PBEsol predicts that BaSr₂Tl₃Sn₃H₃ in R3, rhombohedral has a shear modulus (Hill average) of 23.22 GPa, a Young's modulus (Hill average) of 57.34 GPa, an elastic constant C11 of 86.90 GPa, an elastic constant C12 of 30.37 GPa, an elastic constant C13 of 18.65 GPa and an elastic constant C33 of 41.22 GPa.
PET-OMAD-S (machine-learned potential) predicts that AgHg₂GaSe₂S₂ in Fmm2, orthorhombic has a shear modulus (Hill average) of 16.36 GPa, a Young's modulus (Hill average) of 44.81 GPa, a highest zone-centre vibration of the computed cell of 311.7 cm⁻¹, an energy of mixing from AgHg2GaSe4 and AgHg2GaS4 in the I-42m structure of 5.208 meV/atom, a Poisson's ratio (Hill average) of 0.370 and a longitudinal speed of sound in a polycrystal of 3.430 km/s.
PET-MAD-S 1.6 (machine-learned potential) predicts that Pb₂BiInS₅ in Cmc2₁, orthorhombic (remark: doubtful: it relaxed to a cell whose proportions differ from the given one's by over 8%) has a shear modulus (Hill average) of 12.63 GPa, a Young's modulus (Hill average) of 32.66 GPa, a Poisson's ratio (Hill average) of 0.293, a longitudinal speed of sound in a polycrystal of 2.594 km/s, a transverse speed of sound in a polycrystal of 1.403 km/s and an elastic Debye temperature of 157.7 K.
PET-MAD-S 1.6 (machine-learned potential) gives Ba₄Ag₃AuSb₄ in C2, monoclinic a shear modulus (Hill average) of 25.78 GPa, a Young's modulus (Hill average) of 64.70 GPa, a highest zone-centre vibration of the computed cell of 156.5 cm⁻¹, an energy of mixing from BaAgSb and BaAuSb in the I41md structure of 1.746 meV/atom, a Poisson's ratio (Hill average) of 0.255 and a longitudinal speed of sound in a polycrystal of 3.404 km/s.